| formula | case | theory | remark | Ga 1s binding energy shift in the initial-state approximation, relative to the Ga mean in the pristine film [eV] | defect-induced initial-state shift in the Ga 1s binding energy of the same atom [eV] |
|---|---|---|---|---|---|
| a-InGaZnO (In:Ga:Zn = 1:4:1) | Ga atom (bonded to 5 O; 3.31 Å from the defect) at interstitial H (charge -1; as a hydroxyl; nearest metals Zn at 2.7 Å, In at 2.7 Å, In at 3.1 Å, Zn at 3.2 Å and Ga at 3.3 Å) | r2SCAN | not checked against measurements; a learned potential made the glass; metals trap two of the electrons, and in HSE06 such forms are almost never as stable as charge +1; without the cell's charged background, about 0.2 eV higher per unit of positive charge; with the core hole its sign may differ | -0.49 | 0.20 |
| amorphous InGaO_x (In/Ga = 1/2) | Ga atom (with a share of the trapped electrons; neighbours O at 1.87, 1.95 and 1.97 Å; nearest metal Ga at 2.42 Å; 1.6 Å from the defect) at an O vacancy (charge 0; the missing O was bonded to 3 Ga; nearest metals Ga at 1.4 Å, Ga at 1.6 Å, Ga at 2.3 Å, In at 3.2 Å and In at 3.7 Å) | r2SCAN | not checked against measurements; a learned potential made the glass; includes a lasting rearrangement of the glass; with the core hole its sign may differ | 0.24 | 0.15 |
| amorphous InGaO_x (In/Ga = 1/1) | Ga atom (bonded to 4 O; 3.90 Å from the defect) at an O vacancy (charge +2; the missing O was bonded to 3 In and 1 Ga; nearest metals In at 2.0 Å, In at 2.1 Å, Ga at 2.3 Å, In at 2.5 Å and Ga at 3.3 Å) | r2SCAN | not checked against measurements; a learned potential made the glass; without the cell's charged background, about 0.2 eV higher per unit of positive charge; with the core hole its sign may differ | 0.33 | 0.42 |
| a-InGaZnO (In:Ga:Zn = 2:3:1) | Ga atom (bonded to 5 O; 3.34 Å from the defect) at interstitial H (charge -1; as a hydroxyl; nearest metals Zn at 2.2 Å, In at 2.4 Å, In at 2.6 Å, In at 2.8 Å and Ga at 3.3 Å) | r2SCAN | not checked against measurements; a learned potential made the glass; metals trap two of the electrons, and in HSE06 such forms are almost never as stable as charge +1; without the cell's charged background, about 0.2 eV higher per unit of positive charge; with the core hole its sign may differ | 0.02 | -0.09 |
| amorphous GaZnO_x (Ga/Zn = 2/1) | Ga atom (bonded to 4 O; 2.03 Å from the defect) at an O vacancy (charge +2; the missing O was bonded to 2 Ga and 1 Zn; nearest metals Ga at 1.9 Å, Ga at 2.0 Å, Zn at 2.0 Å, Zn at 3.2 Å and Ga at 3.3 Å) | r2SCAN | not checked against measurements; a learned potential made the glass; includes a lasting rearrangement of the glass; without the cell's charged background, about 0.2 eV higher per unit of positive charge; with the core hole its sign may differ | -0.02 | 0.09 |
| amorphous InGaO_x (In/Ga = 1/5) | Ga atom (bonded to 5 O and 1 H; to 6 O without the defect; 2.19 Å from the defect) at an O vacancy holding one H (charge -1; as H on metal; the missing O was bonded to 3 Ga; nearest metals Ga at 2.0 Å, Ga at 2.2 Å, Ga at 2.2 Å, Ga at 3.4 Å and In at 3.5 Å) | r2SCAN | not checked against measurements; a learned potential made the glass; it may ionize in a larger cell; metals trap two of the electrons, and in HSE06 such forms are almost never as stable as charge +1; without the cell's charged background, about 0.2 eV higher per unit of positive charge; with the core hole its sign may differ | -0.28 | 0.39 |
| reduced-density amorphous InGaZnO4 (ρ = 5.24 g cm⁻³) | Ga atom (bonded to 5 O; 3.87 Å from the defect) at an O vacancy with one H 2.5 Å away (charge -1; as H on metal; the missing O was bonded to 2 In and 2 Zn; the metals nearest to the vacant site are In at 1.7 Å, Zn at 1.8 Å, In at 2.1 Å, Zn at 2.3 Å and Ga at 3.4 Å) | r2SCAN | not checked against measurements; a learned potential made the glass; it may ionize in a larger cell; metals trap two of the electrons, and in HSE06 such forms are almost never as stable as charge +1; without the cell's charged background, about 0.2 eV higher per unit of positive charge; with the core hole its sign may differ | -0.15 | -0.03 |
| am-Ga2O3 | Ga atom (bonded to 5 O; 4.00 Å from the defect) at interstitial H (charge +1; as a hydroxyl; nearest metals Ga at 2.4 Å, Ga at 2.5 Å, Ga at 2.7 Å, Ga at 3.0 Å and Ga at 3.5 Å) | r2SCAN | not checked against measurements; a learned potential made the glass; includes a lasting rearrangement of the glass; without the cell's charged background, about 0.2 eV higher per unit of positive charge; with the core hole its sign may differ | -0.30 | 0.06 |